First-principles data

Q: What does r2SCAN+rVV10 give for the etch step *Ni + *Cl → NiCl(g) (the Ni is an adatom, and takes Cl from the terrace) on NiAl(110) with 1.1 Cl per nm² on its terrace (0.92 nm² cell)?
A: The Ni-Cl separation at the saddle point (bond formed in the reaction) is 2.98 Å, the Ni-Cl interatomic distance at the saddle point, shorter of two bonds the reaction breaks is 2.57 Å, the Ni-Cl distance at the transition state, a bond that the reaction breaks, longer of two is 3.28 Å and the lower bound for the TS imaginary mode (magnitude) is 77 cm^-1.